DFT results

formula	case	theory	remark	ΔE_seg (substitutional site in bulk NiSi → TaN fracture surface, < 0 if bound) [eV]
Cl substituting for Si at the coincidence interface of Pnma NiSi(010) with Ta-terminated WC-type TaN(0001)	one solute atom per 1.42 nm², matched at 5:19 surface cells, rotated by 7.4°, TaN strained by 3.5% and -3%	r²SCAN	not checked against measurements; an idealized interface, with no sites tried inside the TaN; the host has moments that may be an artifact; the conductor would break within itself first	-5.90